Calculations on dissolved Zn in WC [P-6m2] (rich limits set by the pure elements or spontaneous vacancies, ignoring other compounds) with PBEsol on r²SCAN geometries (remark: the same calculation in r2SCAN missed its lab check) yield an activation energy for W-vacancy-mediated diffusion at equilibrium under W-rich conditions, referenced to the most stable site of 9.47 eV, an equilibrium activation energy for diffusion by the C vacancy mechanism, relative to its most stable site (W-rich limit) of 5.88 eV, an equilibrium activation energy for diffusion by the W vacancy mechanism, relative to its most stable site (C-rich limit) of 8.98 eV and an activation energy for C-vacancy-mediated diffusion at equilibrium under C-rich conditions, referenced to the most stable site of 7.35 eV.
Calculations on dissolved Hf in WSi2 [I4/mmm] (rich limits set by the pure elements or spontaneous vacancies, ignoring other compounds) with optB86b-vdW on r²SCAN geometries (remark: the same calculation in r2SCAN missed its lab check; may not be converged with the cell's size; this route is in doubt) yield an activation energy for W-vacancy-mediated diffusion at equilibrium under W-rich conditions, referenced to the most stable site of 9.34 eV and an equilibrium activation energy for diffusion by the W vacancy mechanism, relative to its most stable site (Si-rich limit) of 8.42 eV.
Calculations on dissolved Rh in W2C [P-31m] (rich limits set by the pure elements or spontaneous vacancies, ignoring other compounds) with r²SCAN (remark: this method missed its lab check) yield an activation energy for W-vacancy-mediated diffusion at equilibrium under W-rich conditions, referenced to the most stable site of 4.08 eV and an equilibrium activation energy for diffusion by the W vacancy mechanism, relative to its most stable site (C-rich limit) of 4.04 eV.